First-principles data

Q: What does DFT (LDA) give for a (010) slab of Ti2NbMo3 (space group Amm2) (4.4 Å film) (remark: doubtful: it includes the strain energy of another functional's geometry)?
A: The surface energy γ is 2.75 J/m2.

Q: What does optB88-vdW give for a (001) slab of SrHN (space group Cmcm) (10.8 Å film) (remark: doubtful: it includes the strain energy of another functional's geometry)?
A: The surface energy γ is 0.47 J/m2.

Task: estimate the DFT-r2SCAN result for the (10-10) surface of MgAu2AgAl2 (space group P-3m1) (11.6 Å film).
Answer: surface energy γ 1.20 J/m2

Task: estimate the DFT (LDA) result for the (100) surface of HfWO4 (space group P4/nmm) (7.1 Å film) (remark: doubtful: it includes the strain energy of another functional's geometry).
Answer: surface energy γ 1.43 J/m2

In experiments on Ta (Im-3m), the mean surface energy is 2.5 J/m² (at the melting point).
Task: estimate the r2SCAN+SOC result for a (001) slab of bcc Ta (14.8 Å film).
Answer: surface energy γ 2.69 J/m2

Task: estimate the r2SCAN+D3(BJ)-ATM result for a (101) slab of Y3CuZn2 (space group P4/mmm) (13.2 Å film).
Answer: surface energy γ 1.55 J/m2

Task: estimate the SCAN+rVV10 result for a (100) slab of GeO2 (space group C2/m) (13.7 Å film) (remark: doubtful: it includes the strain energy of another functional's geometry).
Answer: surface energy γ 1.09 J/m2

Q: What does r2SCAN+SOC give for a (111) slab of Cu3Ge (space group Pm-3m) (14.8 Å film) (remark: doubtful: it includes the strain energy of another functional's geometry)?
A: The surface energy γ is 0.99 J/m2.

Task: estimate the DFT-HSE06 result for a (11-20) slab of LiLuTe2 (space group R-3m) (14.7 Å film).
Answer: surface energy γ 0.61 J/m2

Task: estimate the r2SCAN+D3(BJ) result for a (001) slab of orthorhombic perovskite SrSnO3 (space group Pnma) (5.7 Å film) (remark: doubtful: it includes the strain energy of another functional's geometry).
Answer: surface energy γ 1.42 J/m2

Task: estimate the DFT-PBEsol result for a (100) slab of Ti2RuCoSi2 (space group Pmn21) (7.6 Å film).
Answer: surface energy γ 2.72 J/m2

Q: What does SevenNet-l3i5 (machine-learned potential) give for a (010) slab of ScBi3O6 (space group P21/c) (9.2 Å film)?
A: The surface energy γ is 0.42 J/m2.

Task: estimate the MS0 result for a (010) slab of Ca2PdAu (space group P21/m) (8.9 Å film) (remark: doubtful: it includes the strain energy of another functional's geometry).
Answer: surface energy γ 0.87 J/m2

Task: estimate the DFT-HSE06 result for a (101) slab of Sc3Pt2In (space group P4/mmm) (12.6 Å film) (remark: doubtful: it includes the strain energy of another functional's geometry).
Answer: surface energy γ 1.47 J/m2

Task: estimate the HSEsol result for a (10-10) slab of Ti3Pd3Ge2Si (space group P-62m) (17.0 Å film) (remark: doubtful: it includes the strain energy of another functional's geometry).
Answer: surface energy γ 2.34 J/m2

Q: What does DFT-HSE06 give for a (0001) slab of Co3Ni (space group P63/mmc) (7.9 Å film) (remark: doubtful: it includes the strain energy of another functional's geometry)?
A: The surface energy γ is 1.48 J/m2.

Task: estimate the r2SCAN+D4+SOC result for a (100) slab of Au6Ag2Zn3 (space group C2/m) (9.2 Å film).
Answer: surface energy γ 1.31 J/m2

Task: estimate the DFT-r2SCAN result for a (10-11) slab of GaSiO3 (space group P-31m) (10.1 Å film).
Answer: surface energy γ 1.25 J/m2

Q: What does r2SCAN+SOC give for the (100) surface of Ba3Sr2Ca (space group Cmmm) (9.9 Å film) (remark: doubtful: it includes the strain energy of another functional's geometry)?
A: The surface energy γ is 0.37 J/m2.

Q: What does DFT-r2SCAN give for the (10-10) surface of FeAl6Ge2 (space group P-62m) (17.5 Å film)?
A: The surface energy γ is 0.69 J/m2.

Task: estimate the HISS result for a (11-20) slab of ZrFeSb (space group P63mc) (10.8 Å film) (remark: doubtful: it includes the strain energy of another functional's geometry).
Answer: surface energy γ 1.13 J/m2

Q: What does MACE-MPA-0 (machine-learned potential) give for the (101) surface of FeNi2 (space group I41/amd) (10.3 Å film)?
A: The surface energy γ is 2.81 J/m2.

Q: What does DFT-HSE06 give for a (100) slab of Ni2InSn2 (space group Pmmn) (6.6 Å film) (remark: doubtful: it includes the strain energy of another functional's geometry)?
A: The surface energy γ is 0.84 J/m2.

Task: estimate the GAM result for a (100) slab of LaZnAs2 (space group P4/nmm) (8.1 Å film) (remark: doubtful: it includes the strain energy of another functional's geometry).
Answer: surface energy γ 0.29 J/m2